amorphous InGaZnO₄, Ga atom (bonded to 5 O at 1.85 to 2.19 Å), no defects, quench #1; LAK on r2SCAN geometries (remark: such values missed their lab check; a learned potential made the glass); nuclear quadrupole coupling constant C_Q of ⁷¹Ga -9.0 MHz